## ScAuIn (space group P-62m), (10-10) surface, 17.6 Å film
r²SCAN+SOC results
remark: doubtful: it includes the strain energy of another functional's geometry
surface formation energy: 1.43 J/m^2

## orthorhombic TiVO$_{4}$ (space group Pmma)
HSE06 results
remark: doubtful: it includes the strain energy of another functional's geometry
formation energy per atom: -2.88 eV/atom

## Mg2STe (space group R3m), (11-20) surface, 6.4 Å film
r²SCAN results
electron affinity (EA): 2.88 eV

## MgMnF4 (space group C2/c), (010) surface, 10.8 Å film
HSE06 results
net magnetization: 0.83 μ_B/atom

## rhombohedral Ga$_{5}$N$_{2}$P$_{2}$Sb (space group R3m)
PET-MAD-S 1.6 (machine-learned potential) results
formation energy per atom: -0.16 eV/atom

## MnCu$_{2}$Al Heusler alloy (space group Fm$\bar{3}$m), (110) surface, 4.1-Å-thick slab
r²SCAN results
surface formation energy: 1.53 J/m^2

## monoclinic LaBrI$_{2}$ (space group P2$_{1}$/m), (001) surface, 7.5-Å-thick slab
HSE06 results
calculated minimum direct band gap: 3.849 eV

## hexagonal SrAu$_{2}$Ga (space group P6$_{3}$/mmc), (11$\bar{2}$0) surface, 11.3-Å-thick slab
GGA-PBEsol results
calculated band gap: 0.00 eV

## trigonal Hf$_{3}$Co$_{2}$Cu$_{3}$ (space group P31m), Rh incorporated on the Co sublattice (Rh$_{\mathrm{Co}}$), on 1 of 6 sublattice sites
GGA-PBEsol results
substitution energy: -0.46 eV

## monoclinic Ba$_{4}$BiTeO (space group P2$_{1}$/m)
GGA-PBEsol results
density of electronic states g(E) within roughly 0.4 eV on either side of the Fermi level: 0.691 states/eV per atom

## monoclinic Fe$_{5}$Ge$_{3}$ (space group C2/c)
r²SCAN results
unit-cell parameter a: 10.78 angstrom
b-axis length: 6.912 angstrom
c: 6.429 angstrom

## monoclinic Ga$_{3}$NPAs (space group Cm), Sb incorporated on the As sublattice (Sb$_{\mathrm{As}}$) (site 1 of 2), on 1 of 6 sublattice sites
r²SCAN results
density of electronic states g(E) within roughly 0.4 eV on either side of the Fermi level: 0.031 states/eV per atom

## Chevrel phase CaMo$_{6}$Se$_{8}$, Te incorporated on the Se sublattice (Te$_{\mathrm{Se}}$) (next to 1 Ca and 3 Mo), on 1 of 16 sublattice sites
GFN1-xTB (tight binding) results
density of electronic states g(E) within roughly 0.4 eV on either side of the Fermi level: 0.720 states/eV per atom

## tetragonal V$_{3}$Ga$_{2}$ (space group P4/mbm), (100) surface, 9.8-Å-thick slab
PET-OMat-S (machine-learned potential) results
surface formation energy: 2.28 J/m^2

## elpasolite Rb$_{2}$NaCrF$_{6}$, (110) surface, 5.9-Å-thick slab
HSE06 results
VBM depth below vacuum: 6.71 eV

## Sn2GeSi2 (space group C2/m)
HSE06 results
remark: doubtful
calculated minimum direct band gap: 0.426 eV